DFT results

Compound & Symmetry & System & Functional & Heat of solution of fluorine on the nitrogen sublattice [eV] & Solution energy of F on the N site at saturation [eV] & Volume change per F atom substituting for N [Å^3] \\
\hline
Ta2GaN & P63/mmc & dilute F solute & r2SCAN & -0.36 & 3.70 & 3.5 \\
ZrTi$_7$N$_8$ & Fm$\bar{3}$m, No. 225 & F at infinite dilution & PBEsol & -3.31 & 1.06 & 4.9 \\
Hf4Zr3N8 & C2/m & dilute F solute & LDA & -1.68 & 2.58 & 2.8 \\